DFT results

| Compound | Space group | System | Functional | Remark | Result |
|---|---|---|---|---|---|
| HfO2 | Pca21 | N on O's site, charge +2, spin 1/2, on the O site with 3 Hf at a mean 2.10 Å, about C1 symmetry, nucleus: Hf with 6 O at 2.05 to 2.20 Å and 1 N at 2.20 Å, 2.2 Å from the atom with the most spin | r²SCAN on HSE06 geometries | the electron may be partly the host's own | spin-up minus spin-down electron count in the atom's Voronoi cell -0.009 electrons |
| diamond cubic Si | Fd-3m | Cd on Si's site, charge 0, spin 1, about C3v symmetry, nucleus: Si with 3 Si at 2.31 to 2.34 Å and 1 Cd at 2.57 Å, with the most spin, mean of 3 alike | DD-PBE0 on HSE06 geometries | the ground state is unsure | spin-up minus spin-down electron count in the atom's Voronoi cell 0.247 electrons |
| 4H-silicon carbide | P6_3mc | carbon vacancy defect (Vac_C), 4H polytype, charge +1, spin 1/2, on the quasi-cubic site of C, about Cs symmetry, nucleus: C with 4 Si at 1.86 to 1.89 Å, 3.74 Å from the atom with the most spin, mean of 2 alike | r²SCAN on HSE06 geometries | - | spin-up minus spin-down electron count in the atom's Voronoi cell 0.024 electrons |
| β-silicon nitride | - | vacancy-oxygen pair (Vac_Si–O_i), charge -3, spin 1/2, about Cs symmetry, nucleus: Si with 4 N at 1.62 to 1.79 Å, 4.82 Å from the atom with the most spin | PBEsol on HSE06 geometries | - | spin-up minus spin-down electron count in the atom's Voronoi cell 0.003 electrons |
| quartz (silica) | P3_221 | carbon-nitrogen pair (C_O–N_O), charge 0, spin 1/2, about C1 symmetry, nucleus: Si with 4 O at 1.61 Å, 4.4 Å from the atom with the most spin | HSE06 | - | spin-up minus spin-down electron count in the atom's Voronoi cell 0.002 electrons; Ns↑ − Ns↓ in the atom's PAW sphere 0.001 electrons; net p-electron spin within the atom's projector augmented-wave sphere 0.001 electrons |
| zinc-blende SiGe | F-43m | carbon-vacancy pair (C_Si–Vac_Si), an ordered alloy, charge -1, spin 1/2, about Cs symmetry, nucleus: Si with 4 Ge at 2.40 to 2.45 Å, 4.33 Å from the atom with the most spin, mean of 2 alike | r²SCAN on HSE06 geometries | the ground state is unsure; may be spin-contaminated | spin-up minus spin-down electron count in the atom's Voronoi cell 0.036 electrons |